Compound, Space group, Case, experiment, Theory, Calculated E_gap [eV]
BaAgO4, "P-1, No. 2", -, -, HSE06 hybrid DFT, 2.22
Pd4Se, P-421c, -, "band gap = 0 eV (a metal, no gap)", HSE06 hybrid DFT, 0.00
MgCdS2, "Pmmn, No. 59", -, -, DFT-LDA, 1.04
Si3GeTe4I4, P1, "-2.25% biaxial strain in the (010) plane, other dimensions held", -, rVV10, 0.30